Computed values

Formula  Symmetry  System  Method  Remark  Axial ⁹¹Zr hyperfine coupling b (A∥ = a + 2b) [MHz]
monoclinic ZrO2  -  (Sc_Zr + Ti_Zr) complex, charge 0, spin 1/2, about C1 symmetry, nucleus: Zr with 7 O at 2.04 to 2.26 Å, 2.18 Å from the atom with the most spin  DD-PBE0 on HSE06 geometries  a lower, rearranged state exists; the isotropic part lacks core polarization  0.39
HfZrO4  Pc  Al on Zr's site next to W on Hf's site, polar orthorhombic phase, Hf and Zr in alternate (001) planes, charge -2, spin 3/2, about C1 symmetry, nucleus: Zr with 7 O at 2.02 to 2.41 Å, 3.06 Å from the atom with the most spin  r²SCAN on HSE06 geometries  hardly checked against measurements for such a metal; the isotropic part lacks core polarization; in a test radical the isotropic part was over 25% off the all-electron value  -1.07
α-quartz SiO2  P3_221, trigonal  (Zr_Si + O_i) complex, charge +1, spin 1/2, about C1 symmetry, nucleus: Zr with 6 O at 1.89 to 2.52 Å, part of the defect, 2.32 Å from the atom with the most spin  DD-PBE0 on HSE06 geometries  the isotropic part lacks core polarization  -0.35